{"compound": "α-quartz silicon dioxide", "system": "substitutional boron impurity at the oxygen site", "method": "DFT-r2SCAN", "remark": "this charge state isn't settled", "Bader charge of the B atom (defect charge +3) [e]": 2.43, "Bader charge of the B atom (defect charge +1) [e]": -0.14, "Bader charge of the B atom (defect charge 0) [e]": -1.30, "Bader charge of the B atom (defect charge -1) [e]": -1.85, "Bader charge of the B atom (defect charge -2) [e]": -2.45}
{"compound": "α-Al2O3", "space_group": "R-3c", "system": "interstitial Ru, net spin 0 μB at charge +2 and 1 μB at charge +1", "method": "HSE06 + one-dimensional multiphonon theory", "remark": "from an extrapolated curve; depends on where the coupling is taken; such values missed their lab check badly, and real capture can be far faster", "direct multiphonon capture cross-section at 300 K (electron capture at charge +2) [cm²]": 1.5e-14, "direct multiphonon capture cross-section at 150 K (electron capture at charge +2) [cm²]": 2.5e-14, "direct multiphonon capture cross-section at 450 K (electron capture at charge +2) [cm²]": 1.5e-14, "direct multiphonon capture coefficient at 300 K (electron capture at charge +2) [cm³/s]": 2.9e-07, "activation energy of the capture cross-section near 300 K (electron capture at charge +2) [eV]": -0.01}
{"compound": "palladium silicide", "space_group": "P-62m", "system": "randomly distributed Si vacancies, 12.2 per 100 lattice sites, or 37% of the Si sites", "method": "DFT-PBEsol", "remark": "the lattice partly rebuilt itself on relaxing; a cell changed shape, which a film might not allow", "typical distance from Si to the nearest Si [Å]": 3.49, "typical distance from Si to the nearest Pd [Å]": 2.34, "typical distance from Pd to the nearest Pd [Å]": 2.69}
{"compound": "aqueous reaction H2O + H16Si10 (SMILES [SiH2]1[SiH]2[SiH2][SiH]3[SiH2][SiH]1[SiH2][SiH]([SiH2]2)[SiH2]3) → H16OSi10 (SMILES O[SiH]1[SiH]2[SiH2][SiH]3[SiH2][SiH]([SiH2]2)[SiH2][SiH]1[SiH2]3) + H2", "system": "undissociated molecules at 1 mol/L in pure water, no explicit solvent", "method": "PBE0-D3(BJ)/SMD//B3LYP-D4", "remark": "checked against only a few measurements", "Gibbs energy of reaction at 25 °C [kJ/mol]": -36.7}